DFT results

| Formula | Symmetry | Functional | Remark | Mean electron effective mass [electron masses] |
|---|---|---|---|---|
| Cd₂Zn₂SeTe₃ | Amm2, #38 | TASK | - | 0.16 |
| LaYTa2O8 | P2 | PBEsol | - | 1.63 |
| Bi₃SbP₄S₄ | P1, #1 | optB88-vdW | - | 0.23 |
| Ba2CaSnTe4 | P2/m | LDA | doubtful | 0.37 |
| GaAsS₄ | I-4, #82 | HSE06 | - | 0.82 |
| Cs₂Ca₂AsBi | P4mm, #99 | r²SCAN | - | 0.21 |
| TiSi₃C₄ | P-4m2, #115 | r²SCAN | doubtful | 0.37 |
| LiSc2O3H | Immm | r²SCAN | - | 0.79 |
| CaCs₂BrClI₂ | Immm, #71 | r²SCAN+D3(BJ) | - | 0.77 |
| SnCu₂O₂ | C2/c, #15 | SG4 | doubtful: the gap is so narrow that the bands may be inverted | 0.27 |
| ZnMg₄Te₅ | I-4m2, #119 | SCAN+rVV10 | - | 0.20 |
| ZnCaBaSe₃ | Cmcm, #63 | r²SCAN | - | 0.43 |
| PbRhTiLi | F-43m, #216 | PBEsol | - | 1.00 |
| GaAlNa₂S₄ | I-42m, #121 | PBEsol | - | 0.25 |
| Rb₂AsCl₅ | I4mm, #107 | PBEsol+D3(BJ) | doubtful | 0.85 |
| Mg₂CdSO₂ | Cm, #8 | HSE06 | - | 0.26 |
| PbBaSSe | R3m, #160 | PBEsol | - | 0.24 |
| Al₃InP₂Sb₂ | Cmm2, #35 | PBEsol | - | 0.18 |
| Ga₃BP₄ | R3m, #160 | WC | - | 0.25 |
| Rb2MgCl2Br2 | I4/mmm | r²SCAN | - | 0.38 |
| RhHfLiSi | F-43m, #216 | LDA | doubtful | 0.90 |
| InAl3Sb3As | R3m | r²SCAN | doubtful: the gap is so narrow that the bands may be inverted | 0.08 |
| Co₄P₄Se₃S | R3, #146 | r²SCAN | doubtful: two programs disagree under PBEsol | 3.78 |
| In5As4Sb | I-4 | HSE06 | - | 0.02 |
| InScTe₃ | P2₁/m, #11 | PBEsol | - | 0.50 |
| Ca₄P₂IBr | P2/m, #10 | HSE06 | doubtful | 0.45 |
| HfBi₂PbO₆ | R3, #146 | PBEsol | - | 0.88 |
| rubidium azide (RbN₃) | R-3m, #166 | mBJ | doubtful | 1.44 |
| YSbS₃ | P2₁/m, #11 | r²SCAN+SOC | doubtful | 0.86 |
| RhSrRbF₆ | P312, #149 | r²SCAN+SOC | doubtful | 5.70 |
| SnCa₂Te₃ | P-3m1, #164 | r²SCAN | doubtful | 0.26 |
| magnesium hexafluorostannate (MgSnF₆) | C2/m, #12 | r²SCAN | - | 0.66 |